Within GGA-PBEsol, MgCd2Zn3S6 in Pmm2, no. 25 is found to have a lowest optical phonon frequency at Γ (imaginary shown as negative) of 41.19 cm-1, an average electronic part of the relative permittivity of 5.814, an average κL at room temperature of 8.756 W m-1 K-1, a mean κ_lat of the monoisotopic crystal at room temperature of 9.139 W m-1 K-1 and a directionally averaged long-wavelength refractive index of 2.411.
ordered Sr0.5Ca0.5Rh2Sn2 in Cmmm, no. 65 (+3% uniaxial deformation along [001], cell otherwise fixed) was studied in GGA-PBEsol, where its lowest optical phonon frequency at Γ (imaginary shown as negative) equals 51.71 cm-1.
GaB4As4Sb in Imm2, no. 44 (at the lattice parameters of GaB4P4Sb) was studied in PET-MAD-S 1.6 (machine-learned potential), where its lowest optical phonon frequency at Γ (imaginary shown as negative) equals 82.10 cm-1.
Within GGA-PBEsol, V2PdAuS4 in P-3m1, no. 164 is found to have a lowest optical phonon frequency at Γ (imaginary shown as negative) of 49.05 cm-1.
PdZr2 in I4/mcm was studied in HSE12s, where its lowest optical phonon frequency at Γ (imaginary shown as negative) equals 109.5 cm-1.
Mg2AgGaTe4 in I-42m, no. 121 (+4.5% uniaxial deformation along [001], cell otherwise fixed) was studied in HSE, where its lowest optical phonon frequency at Γ (imaginary shown as negative) equals 45.51 cm-1.
Within HSE, HfPt6Si4 in P-6m2 is found to have a lowest optical phonon frequency at Γ (imaginary shown as negative) of 23.61 cm-1.
indium oxide in C2/m, no. 12 was studied in r²SCAN, where its lowest optical phonon frequency at Γ (imaginary shown as negative) equals 67.14 cm-1.
GeSb2S4 in R-3m, no. 166 ((0001)-plane biaxial strain: -1%) was studied in r2SCAN+rVV10, where its lowest optical phonon frequency at Γ (imaginary shown as negative) equals 21.58 cm-1.
ordered In0.6Ga0.4P0.8Sb0.2 in R3m, no. 160 was studied in N12, where its lowest optical phonon frequency at Γ (imaginary shown as negative) equals 25.98 cm-1.
ordered Ba0.8Ca0.2Se in R-3m, no. 166 (at the lattice parameters of Ba4CaTe5) was studied in GGA-PBEsol, where its lowest optical phonon frequency at Γ (imaginary shown as negative) equals 26.97 cm-1.
Zr3AuN in Pm-3m, no. 221 was studied in MACE-MPA-0 (machine-learned potential), where its lowest optical phonon frequency at Γ (imaginary shown as negative) equals 70.75 cm-1.
Within r²SCAN, BaPb3O4 in I4mm (+1.5% uniaxial strain along [100]) is found to have a lowest optical phonon frequency at Γ (imaginary shown as negative) of 60.33 cm-1, an average electronic part of the relative permittivity of 5.426 and a directionally averaged long-wavelength refractive index of 2.329.
ordered In0.25Al0.75P0.75As0.25 in Pm, no. 6 (at the lattice parameters of GaAl3P3As) was studied in GGA-PBEsol, where its lowest optical phonon frequency at Γ (imaginary shown as negative) equals 47.81 cm-1.
Within GGA-PBEsol, NaLaHfO4 in P4/nmm is found to have a lowest optical phonon frequency at Γ (imaginary shown as negative) of -66.43 cm-1, an average electronic part of the relative permittivity of 4.018, a directionally averaged long-wavelength refractive index of 2.005 and a ne − no of -0.048.
Within r2SCAN+D3(BJ)-ATM, wakefieldite (yttrium orthovanadate) is found to have a lowest optical phonon frequency at Γ (imaginary shown as negative) of 87.31 cm-1, an average electronic part of the relative permittivity of 3.973, a directionally averaged long-wavelength refractive index of 1.993 and a ne − no of 0.187. When it is measured, the refractive index is 1.98 (zircon type, at 589 nm, synthetic) and the size of the birefringence is 0.2225 (single crystal, at 633 nm, 298 K).
Within r2SCAN+D4, ordered Ba0.5Sr0.5CuSF in P4mm, no. 99 (sheared by +1.2% between the [110] and [001] axes) is found to have a lowest optical phonon frequency at Γ (imaginary shown as negative) of 60.66 cm-1, an average electronic part of the relative permittivity of 5.021 and a directionally averaged long-wavelength refractive index of 2.241.
Within r²SCAN, cubic perovskite strontium metasilicate (at a pressure of 15 GPa) is found to have a lowest optical phonon frequency at Γ (imaginary shown as negative) of 284.0 cm-1, an average electronic part of the relative permittivity of 3.635, a directionally averaged long-wavelength refractive index of 1.907 and a ne − no of 0.000. Measurements on SrSiO3 (monoclinic) at ambient pressure find a refractive index of 1.637 (at 589 nm, larger of two listed indices).
ordered Ga0.5Al0.5N in R-3m, no. 166 (at a pressure of 9 GPa) was studied in PET-OMAD-S (machine-learned potential), where its lowest optical phonon frequency at Γ (imaginary shown as negative) equals 146.4 cm-1, its average κL at room temperature equals 18.11 W m-1 K-1, its basal-plane (⊥ c) lattice thermal conductivity at room temperature equals 19.89 W m-1 K-1, its lattice thermal conductivity in the c direction at room temperature equals 14.55 W m-1 K-1 and its mean κ_lat of the monoisotopic crystal at room temperature equals 18.24 W m-1 K-1.
AuLaO2 in R-3m, no. 166 (at the lattice parameters of AgLaO2) was studied in GGA-PBEsol, where its lowest optical phonon frequency at Γ (imaginary shown as negative) equals 84.27 cm-1, its average electronic part of the relative permittivity equals 5.261, its directionally averaged long-wavelength refractive index equals 2.294 and its ne − no equals -0.020.
Within HSE, Be3MgSeTe3 in R3m, no. 160 (-0.8% uniaxial strain parallel to [0001]) is found to have a lowest optical phonon frequency at Γ (imaginary shown as negative) of 38.45 cm-1.
ZrRhPdCu in Pmmm, no. 47 was studied in GGA-PBEsol, where its lowest optical phonon frequency at Γ (imaginary shown as negative) equals 145.1 cm-1, its dimensionless electron–phonon coupling λel-ph equals 0.102 and its electronic MFP λe (T = 300 K) equals 32.65 nm.
Within PET-OMAD-S (machine-learned potential), ordered SrZn2In0.5Ga0.5Ge in Amm2, no. 38 is found to have a lowest optical phonon frequency at Γ (imaginary shown as negative) of 44.52 cm-1.
YNbN2 in P63/mmc, no. 194 was studied in PET-OMAD-S (machine-learned potential), where its lowest optical phonon frequency at Γ (imaginary shown as negative) equals 118.0 cm-1.
Within GGA-PBEsol, LuYO3 in P21/m, no. 11 is found to have a lowest optical phonon frequency at Γ (imaginary shown as negative) of 105.9 cm-1, an average electronic part of the relative permittivity of 3.851 and a directionally averaged long-wavelength refractive index of 1.962.
Within GGA-PBEsol, TaCuGe2 in P4/mmm, no. 123 is found to have a lowest optical phonon frequency at Γ (imaginary shown as negative) of 110.3 cm-1.
YLuPSbO8 in I-4m2, no. 119 was studied in SevenNet-0+D3(BJ) (machine-learned potential), where its lowest optical phonon frequency at Γ (imaginary shown as negative) equals 75.78 cm-1.
Within r²SCAN, PbMgSeTe in R3m, no. 160 is found to have a lowest optical phonon frequency at Γ (imaginary shown as negative) of 57.21 cm-1.
Within HSE, Na2H2ClF3 in Pm, no. 6 ((001)-plane biaxial strain: +4.5%) is found to have a lowest optical phonon frequency at Γ (imaginary shown as negative) of 57.90 cm-1.
Within HSE, titanium trialuminide in Pm-3m, no. 221 (at a pressure of 12 GPa) is found to have a lowest optical phonon frequency at Γ (imaginary shown as negative) of 306.9 cm-1.
Within GGA-PBEsol, NbPt in P4/mmm, no. 123 is found to have a lowest optical phonon frequency at Γ (imaginary shown as negative) of 144.4 cm-1, an ab-plane electron-phonon resistivity at room temperature of 9.379 μΩ-cm, a phonon-limited electrical resistivity ρc at room temperature of 9.589 μΩ-cm, a dimensionless electron–phonon coupling λel-ph of 0.335 and an electronic MFP λe (T = 300 K) of 9.836 nm.
Within SevenNet-0 (machine-learned potential), NaCsTe in F-43m is found to have a lowest optical phonon frequency at Γ (imaginary shown as negative) of 68.86 cm-1.